DFT results

hafnium titanium nickel antimonide (Hf2Ti4NiSb) (Pm), +0.8% biaxial strain in the (100) plane by r2SCAN meta-GGA → volume 17.8 Å³ per atom